First-principles data

In the lab, CuPt (hongshiite, R-3m) shows a density of 15.75 g/cm³. r²SCAN predicts that CuPt (P4/mmm, #123) has a theoretical density of 15.94 g cm⁻³, an average nearest-neighbour interatomic distance of 2.637 Å, a unit-cell parameter a of 2.752 Å, a lattice parameter c of 3.559 Å and a mean distance d_avg of the 12 nearest atoms from the Cu site of 2.675 Å.
When PtS2 (P-3m1) is measured, the density is 7.66 g/cm³ (298 K). r2SCAN+D3(BJ) predicts that PtS2 (P6_3mc, #186) has a theoretical density of 7.483 g cm⁻³, an average nearest-neighbour interatomic distance of 2.385 Å, a unit-cell parameter a of 3.537 Å, a lattice parameter c of 10.62 Å and a mean distance d_avg of the 6 nearest atoms from the Pt site of 2.386 Å.
r²SCAN predicts that AgZrZn2 (P4/mmm) has a theoretical density of 8.107 g cm⁻³, an average nearest-neighbour interatomic distance of 2.762 Å, a unit-cell parameter a of 3.127 Å, a lattice parameter c of 6.910 Å and a mean distance d_avg of the 12 nearest atoms from the Ag site of 2.853 Å.
r²SCAN gives TiZr3Mo2C3 (P3m1, #156) a theoretical density of 6.840 g cm⁻³, an average nearest-neighbour interatomic distance of 2.202 Å, a unit-cell parameter a of 3.183 Å, a lattice parameter c of 15.20 Å and a mean distance d_avg of the 3 nearest atoms from the Zr site of 2.274 Å.
When unstrained AlAs (zincblende, F-43m) is measured, the density is 3.76 g/cm³ (calculated from lattice parameter). r²SCAN gives zinc-blende AlAs (F-43m, #216) (+0.75% biaxial strain in the (001) plane) a theoretical density of 3.672 g cm⁻³, an average nearest-neighbour interatomic distance of 2.464 Å, a min. As–1NN distance of 2.464 Å, a largest As–ligand distance in the first coordination shell of 2.464 Å and a strain perpendicular to the (001) plane of -0.721 %.
r²SCAN predicts that Ti3Mn3Ir2RhSn3 (Imm2, #44) has a theoretical density of 10.77 g cm⁻³, an average nearest-neighbour interatomic distance of 2.661 Å, a unit-cell parameter a of 4.375 Å, a b-axis lattice constant of 13.13 Å, a lattice parameter c of 6.188 Å and an average distance from Rh to its 8 nearest neighbors of 2.675 Å.
When Nb2GaC (P63/mmc) is measured, the density is 7.73 g/cm³. r²SCAN predicts that Nb2GaC (R3m, #160) has a theoretical density of 7.709 g cm⁻³, an average nearest-neighbour interatomic distance of 2.343 Å, a unit-cell parameter a of 3.115 Å and a mean distance d_avg of the 3 nearest atoms from the Nb site of 2.185 Å.
r²SCAN gives Ir4Sn7Pb (P-43m, #215) a theoretical density of 11.43 g cm⁻³, an average nearest-neighbour interatomic distance of 2.746 Å, a unit-cell parameter a of 6.403 Å, an average distance from Sn to its 4 nearest neighbors of 2.762 Å and an average distance from Pb to its 4 nearest neighbors of 2.853 Å.
r²SCAN predicts that CsIn2NbTe4 (I-42m, #121) has a theoretical density of 5.047 g cm⁻³, an average nearest-neighbour interatomic distance of 2.953 Å, a unit-cell parameter a of 8.296 Å, a lattice parameter c of 9.234 Å and an average distance from In to its 4 nearest neighbors of 3.319 Å.
GGA-PBEsol predicts that Mg2YAg (F-43m, #216) has a theoretical density of 4.718 g cm⁻³, an average nearest-neighbour interatomic distance of 3.038 Å, a unit-cell parameter a of 7.017 Å and a mean distance d_avg of the 8 nearest atoms from the Y site of 3.038 Å.
rVV10 predicts that TlTeH (P-1) has a theoretical density of 6.201 g cm⁻³, an average nearest-neighbour interatomic distance of 2.222 Å, a unit-cell parameter a of 4.554 Å, a b-axis lattice constant of 4.555 Å, a lattice parameter c of 9.886 Å and a mean distance d_avg of the 4 nearest atoms from the Tl site of 2.971 Å.
r²SCAN predicts that CaScCuTe3 (P2_1/m, #11) has a theoretical density of 5.356 g cm⁻³, an average nearest-neighbour interatomic distance of 2.830 Å, a unit-cell parameter a of 8.361 Å, a b-axis lattice constant of 4.154 Å, a lattice parameter c of 9.756 Å and a lattice parameter β (conventional cell) of 103.5 °.
HSE predicts that Cd3Sc3Bi3SeS2 (Cm) has a theoretical density of 5.360 g cm⁻³, an average nearest-neighbour interatomic distance of 2.634 Å, a unit-cell parameter a of 7.762 Å, a b-axis lattice constant of 13.45 Å, a lattice parameter c of 7.810 Å and a lattice parameter β (conventional cell) of 109.3 °.
r²SCAN predicts that Fr2CsCuF6 (Fm-3m, #225) has a theoretical density of 6.020 g cm⁻³, an average nearest-neighbour interatomic distance of 2.283 Å, a unit-cell parameter a of 9.415 Å and a mean distance d_avg of the 6 nearest atoms from the Cu site of 1.900 Å.
r²SCAN gives Au3Zn (P4/mmm) a theoretical density of 16.43 g cm⁻³, an average nearest-neighbour interatomic distance of 2.769 Å, a unit-cell parameter a of 2.949 Å, a lattice parameter c of 7.625 Å and a mean distance d_avg of the 12 nearest atoms from the Au site of 2.895 Å.
r²SCAN predicts that YNiAuZn (R3m, #160) has a theoretical density of 9.295 g cm⁻³, an average nearest-neighbour interatomic distance of 2.614 Å, a unit-cell parameter a of 4.277 Å, a lattice parameter c of 13.87 Å and a mean distance d_avg of the 10 nearest atoms from the Au site of 2.805 Å.